DFT results

| Formula | Space group | Functional | Remark | Formation energy [eV/atom] | measured |
|---|---|---|---|---|---|
| YSc2N3 | P-3m1 | PET-OMat-S (machine-learned potential) | - | -1.86 | - |
| PbSi2Ge3 | C2221 | r2SCAN | doubtful: it includes the strain energy of another functional's geometry | 0.15 | - |
| trigonal C3Si2Ti | P3m1 | PBEsol | - | -0.14 | - |
| cubic Mn-Ga compound MnGa4 | Im-3m | PBE | - | -0.18 | - |
| monoclinic GaS3Sb | C2/m | PBE+D3(BJ) | - | -0.46 | - |
| monoclinic magnesium hafnate (MgHfO3) | Cm | r2SCAN | doubtful: it includes the strain energy of another functional's geometry | -3.37 | - |
| 2H-SSeW | P6_3mc | rSCAN | doubtful: it includes the strain energy of another functional's geometry | -0.77 | - |
| YScInN3 | I4mm | revPBE | - | -1.12 | - |
| tetragonal strontium hafnium tin oxide Sr2HfSnO6 | P4/m | LDA | doubtful: it includes the strain energy of another functional's geometry | -3.23 | - |
| tetragonal Ba-Co-Pt-Sn compound BaCoPtSn2 | P4/nmm | PBE | - | -0.48 | - |
| orthorhombic yttrium vanadium germanide YVGe3 | Cmmm | PBE | - | -0.26 | - |
| cubic hafnium dioxide | - | LDA | - | -3.97 | HfO2 (monoclinic, P21/c): formation enthalpy -1144.7 kJ/mol (298 K) |
| monoclinic GeSi3Zr2 | C2 | r2SCAN | doubtful: it includes the strain energy of another functional's geometry | -0.51 | - |
| low kalsilite (AlKO4Si) | - | LDA | doubtful: it includes the strain energy of another functional's geometry | -3.03 | formation enthalpy -2114.5 kJ/mol (kalsilite, 298 K) |
| tetragonal lanthanum orthovanadate | - | PBE+U | - | -3.23 | - |
| Lu4Bi3P | Pm-3m | PET-MAD-S 1.6 (machine-learned potential) | - | -0.99 | - |